First-principles data

orthorhombic ordered PbGe0.5Sn0.5 (Pmm2); mBEEF; calculated energy gap: 0.0 eV
monoclinic Rb2GeSeTe (P2_1/m); revM06; calculated energy gap: 2.7 eV
rhombohedral Nb3Mo3Al2 (R32), using the W3Mo3Al2 cell parameters; HSE06; calculated energy gap: 0.0 eV
tetragonal ordered Cs0.5K0.5NaS (P4mm); r²SCAN0; calculated energy gap: 4.3 eV
tetragonal Rb2BaMgSb2 (P-4m2); revTPSS; calculated energy gap: 0.7 eV
tetragonal ordered FeAl0.5Ga0.5Ge (P4mm); HSE06; calculated energy gap: 0.0 eV
monoclinic ordered Sn2Te2Se0.5S0.5 (P2/m); r²SCAN+rVV10; calculated energy gap: 0.0 eV
tetragonal VNb2Mn3 (P4/mmm), using the TaNb2Mn3 cell parameters; GGA-PBEsol; calculated energy gap: 0.0 eV
TiRhSn (P63/mmc), on the lattice of TiRhGe; HSE06; calculated energy gap: 0.0 eV
cubic La4O (Pm-3m), -2.4% (110) biaxial strain; HSE06; calculated energy gap: 0.0 eV
rhombohedral La2RuZn3 (R-3m); SCAN+rVV10; calculated energy gap: 0.0 eV
tetragonal mercurous fluoride (I4/mmm), pressure: 2 GPa; revM06; calculated energy gap: 3.4 eV
monoclinic Hg3S2Se (C2); HISS+SOC; calculated energy gap: 1.9 eV
A15 V3Si (Pm-3n), +0.8% uniaxial strain along [111]; PBEsol+DMFT; calculated energy gap: 0.0 eV; vs experimental value: unstrained V3Si (Pm-3n): band gap 0 eV (a metal, no gap)
monoclinic Sc4SbTe4 (C2/m), -1% uniaxial strain parallel to [001]; HSE06; calculated energy gap: 0.0 eV
rhombohedral HfSeH2 (R3m); QSGW; calculated energy gap: 1.5 eV